crystal, space group, functional, ΔHf [eV/atom]
AgTa2O6, "C2/m, No. 12", r²SCAN, -2.38
Li2CoO3, "C2/m, No. 12", r2SCAN+U, -1.68
Ba3Sb2(PO4)4, "C2/c, No. 15", r²SCAN, -2.63
Na2Sn3I8, "C2/m, No. 12", r2SCAN+rVV10, -0.79